| Compound | Symmetry | Case | Theory | Remark | Result |
|---|---|---|---|---|---|
| bare CoSi2(111) slab whose topmost trilayer is Si–Co–Si | - | Nb atom (in Cl3Nb; bonded to 3 Cl, and to 4 Si and 3 Co of the surface) of reacted NbCl5 (split into Cl3Nb (on Co and Si) and 2 × Cl (on Si)), coverage 0.91 per nm² | r2SCAN on r2SCAN+rVV10 geometries | other products may be lower | Bader charge of Nb (ground state) 1.51 e; Bader charge of Nb (with the core hole, counting its charge) 0.99 e; adsorbate's gain of Bader electrons with the core hole (which overstates the charge transfer) 1.44 |
| excess Nb atom in non-crystalline Pd80Si20 | - | relaxed from the largest voids, mean over sites | r2SCAN | a learned potential made the glass | Bader charge of Nb (at rest) 1.53 e; Bader volume of Nb (at rest) 12.5 Å³; magnetic moment of Nb (at rest) 0 μB; distance from Nb to its nearest atom (at rest) 2.47 Å |
| Ru(0001)/a-SiO2/Ru(0001) stack with 1.1 extra O atoms per nm² | - | added Nb atom (bonded to 4 O at 1.80 to 1.98 Å; 2.5 Å into the amorphous SiO2 from the electrode's outer plane) at Nb on Si's site (2.5 Å into the amorphous SiO2 from the electrode's outer plane) in a stack | r2SCAN | one small model of the interface | Bader charge of Nb (ground state) 2.57 e; gain of electrons on the atom with a core hole (in the bands within about 1 eV of the Fermi level) 0.47 |
| Rh | Fm-3m | cleavage through a sheet of Nb on Rh sites in the (111) plane, 4.0 Nb per nm² or 1 per 4 primitive cells of the plane, neutral cell, cut between atomic planes 2.19 Å apart, with Nb in the crystal before cleaving | r2SCAN | r2SCAN probably overstates the clean faces' magnetism | Bader charge of Nb 1.48 e; shortest Nb-Rh distance 2.687 Å; expansion normal to the sheet 0.10 Å |